Simulation summary

Compound  Symmetry  Method  Remark  Mixing energy relative to In2Ge2O7 and In2Si2O7 in the Fd-3m structure [meV per atom]
In4Si3GeO14  R-3m, No. 166  SevenNet-0+D3(BJ) (machine-learned potential)  doubtful: the cell and its end members may not have kept one structure  -1.650